{"formula": "ordered In0.25Ga0.75S", "sg": "R3m", "case": "neutral Ga self-interstitial, 32-atom supercell, elemental reference states", "xc": "vdW-DF-C09", "remark": "doubtful: it includes the strain energy of another functional's geometry", "E_f [eV]": 1.57}